[a mean-field microkinetic model on RPBE//rev-vdW-DF2 (worse than guessing on published processes)] thermal (plasma-free) ALD of Ni on Ni(111), NiCl2 + O2 chemistry, doses: 10 Pa for 2 s then 100 Pa for 10 s, with 5 s purges (remark: this model missed its lab check; the growth of metal is probably false, as such processes give oxides; growth may be false or begin too cold, as the functionals may put it too far downhill; saturation is unsure, as dense layers rebuild the surface; no growth of Ni, with solid NiO favoured): net growth per cycle of nickel at a deposition temperature of 100 °C = 0.00 atoms/nm², net growth per cycle of nickel at a deposition temperature of 200 °C = 0.00 atoms/nm²
[a mean-field microkinetic model on RPBE//rev-vdW-DF2 (worse than guessing on published processes)] thermal ALD of NiSi on Ni/Si-terminated NiSi(010) (axes b < a < c) from Ni(Me-amd)2, then Si3H8, doses: 10 Pa for 2 s then 100 Pa for 10 s, with 5 s purges, Me-amd: N,N'-dimethylacetamidinate (remark: this model missed its lab check; may include a sideways shift of the top layer, which this method favours; growth from the precursor alone may be false; the precursor already loosens a ligand as it lands; the model has no sink for the precursor's carbon, so any that stays limits growth; saturation is unsure, as dense layers rebuild the surface; unlimited, CVD-like growth from an endless supply of gas, with solid C favoured; the amount may depend on the film's assumed reach): net growth per cycle of nickel at a deposition temperature of 300 °C = 260 atoms/nm², net growth per cycle of silicon at a deposition temperature of 300 °C = 260 atoms/nm²